DFT results

We ran RPBE on r2SCAN geometries on a missing Ti atom in amorphous TiN (mean across local environments, one per site) (remark: not checked against measurements; a learned potential made the glass; sites were chosen for an easy hop of the host's atom) and found that its energy barrier for a neighboring Ti atom to hop into the vacancy is 1.15 eV.

We ran PBEsol on r2SCAN geometries on a missing Ti atom in amorphous Ti47N33O20 (mean across local environments, one per site) (remark: not checked against measurements; a learned potential made the glass; sites were chosen for an easy hop of the host's atom) and found that its energy barrier for a neighboring Ti atom to hop into the vacancy is 1.05 eV.

When a missing Ti atom in amorphous Ti42C17N41 (mean across local environments, one per site) is calculated with PBEsol on r2SCAN geometries (remark: not checked against measurements; a learned potential made the glass; sites were chosen for an easy hop of the host's atom), the energy barrier for a neighboring Ti atom to hop into the vacancy is 1.38 eV.